DFT results

Formula  Space group  Method  Theoretical E_gap [eV]
rhombohedral Hf3Si3N8  R3, No. 146  HSE  3.99